Calculated properties

Within RPBE//r2SCAN+rVV10, the reaction O-H* + O-Co(C5H5)* → (O)2Co* + CpH (later ligand exchange; following O-H* + CoCp2 → O-Co(C5H5)* + CpH; the grafted Co is bonded to one O and two OH of the surface) on hydroxylated alpha-Al2O3 (0001) surface with 15.3 bridging OH groups per square nanometre (1.37 nm² simulation cell) (remark: r2SCAN+rVV10 missed its lab check on barriers; a spin crossing wasn't calculated; the reference surface isn't in its lowest form; the surface rearranged as it relaxed) is found to have an activation barrier (from the start of the path) of 1.48 eV, a reverse barrier (from the adsorbed products) of 0.75 eV and an overall barrier (largest rise from any state to a later one, desorption included) of 1.71 eV. Within r2SCAN+rVV10, the reaction O-H* + (O)2ZrCl2* → (O)3ZrCl* + HCl (later ligand exchange; following O-H* + ZrCl4 → O-ZrCl3* + HCl and then O-H* + O-ZrCl3* → (O)2ZrCl2* + HCl; the grafted Zr is bonded to two O and one OH of the surface) on OH-covered a-SiO2 with 4.1 OH nm⁻² (1.45 nm² simulation cell) (remark: this method missed its lab check on barriers; one patch of a glass that a learned potential made) is found to have an activation barrier of 0.97 eV, a reverse barrier (from the adsorbed products) of 0.28 eV and an overall barrier (largest rise from any state to a later one, desorption included) of 1.32 eV. Within rev-vdW-DF2//r2SCAN+rVV10, the reaction N-H* + MoOF4 → N-MoF4(OH)* on amorphous Si3N4 with 4.3 NH2 and 4.3 NH per nm² (1.16 nm² cell) (remark: r2SCAN+rVV10 missed its lab check on barriers; a higher saddle may lie on the way; an electron probably moves on adsorption; its edge-sharing tetrahedra may be unusually reactive; one patch of a glass that a learned potential made; the saddle may be that of another motion; the slab has a lower form) is found to have an activation barrier (from the adsorbed state) of 1.24 eV. Within r2SCAN+rVV10, the reaction BuPO3H2 → O2P(OH)Bu* + H* (by O-H scission, opening one of the surface's Si-Si bonds; BuPO3H2 = butylphosphonic acid) on silicon (100) surface, 2×1 dimer reconstruction, with one hydrogen atom on each dimer atom (1.18 nm² periodic slab model) (remark: this method missed its lab check on barriers; a lower path may exist) is found to have an activation barrier (from the adsorbed state) of 1.05 eV and a transition-state energy (relative to the separated reactants) of 0.39 eV. The reaction H2 → H* + H* (with one H going to the surface's O) on (2×1) oxygen-covered W(110) surface (½ ML in threefold sites) (1.13 nm² periodic slab model) was studied in r2SCAN+rVV10 (remark: this method missed its lab check on barriers; a lower path may exist), where its activation barrier (from the adsorbed state) equals 0.89 eV and its transition-state energy (relative to the separated reactants) equals 0.83 eV. Within rev-vdW-DF2 on r2SCAN+rVV10 geometries, the reaction Na-O + H2O → Na-OH + H-O of one molecule with one Na-O bond in amorphous phase of Na2Si2O5 (at one typical 2.23 Å bond of the attacked NaO5 unit, leaving-group O attached to 1 Si and 3 Na, its other bonds at 97°, 97° and 134° to this one) (remark: barely checked against measurements; a learned potential made the glass; other bonds change too; probably about 0.2 eV too low, to judge by coupled cluster on molecules; the search is unsure in glasses with a metal; includes the molecule's move from another atom, where it may react more easily; the attacked bond doesn't fully break) is found to have an activation barrier (from the molecule's lowest state beside the bond) of 1.65 eV. Within HSE06-D3(BJ)//r2SCAN+rVV10, the ligand transfer F* + SiCl(CH3)3 → Cl* + SiF(CH3)3, which hands Cl to a top La atom (originally bonded to 9 F) on (0001) facet of LaF3 (in-plane supercell area: 1.33 nm2) (remark: r2SCAN+rVV10 missed its lab check on barriers) is found to have an activation barrier (from the adsorbed state) of 0.74 eV, a transition-state energy (relative to the separated reactants) of 0.04 eV and a reverse barrier (from the adsorbed products) of 0.44 eV. The reaction CH3* → CH2* + H* (decomposition of an adsorbed fragment; the group's H moves to a surface C atom that is two bonds from its site) at two neighbouring atoms of a step's edge (C-CH3 and bare C) on bilayer-stepped 4H-SiC(0001), otherwise H-saturated (2.62 nm² simulation cell) was studied in RPBE//r2SCAN+rVV10 (remark: r2SCAN+rVV10 missed its lab check on barriers), where its activation barrier equals 1.26 eV and its reverse barrier equals 1.47 eV.